Calculated properties

zinc-blende InP, Au_In defect by r²SCAN+rVV10 with HSE06 band edges (remark: unreliable, as a larger cell changes the relaxation energy greatly) -> relaxation energy (electron capture at charge 0) 0.16 eV
m-HfO2, Ti_Hf–F_O, O site, CN = 3 (Hf), d_avg = 2.08 Å, M = 1 μB (q = 0), 2 μB (q = -1) by HSE06 (remark: such values missed their lab check) -> relaxation energy (charge 0, from the geometry of charge -1) 0.98 eV, Huang Rhys factor (charge 0, from the geometry of charge -1) 16, effective phonon energy (charge 0, along the 0/-1 configuration coordinate) 54 meV, relaxation energy (charge -1, from the geometry of charge 0) 0.90 eV, Huang Rhys factor (charge -1, from the geometry of charge 0) 16, effective phonon energy (charge -1, along the 0/-1 configuration coordinate) 50 meV